We ran rev-vdW-DF2 on the reaction CH3OH* → CH3O* + H* on Ru(0001) precovered with 1.3 (EtCp) per nm² (1.59 nm² cell) (remark: this method missed its lab check on clean surfaces' barriers) and found that its activation energy (E_a) relative to the adsorbed reactant state is 0.54 eV and its reverse barrier height, E_b,rev, from products at infinite separation on the surface is 1.17 eV.
We ran r2SCAN+rVV10//rev-vdW-DF2 on the reaction Al(acac)(CH3)* → Al(acac)* + CH3* on Mo(111) (acac: acetylacetonate) (remark: the same calculation in rev-vdW-DF2 missed its lab check) and found that its activation energy (E_a) relative to the adsorbed reactant state is 0.70 eV.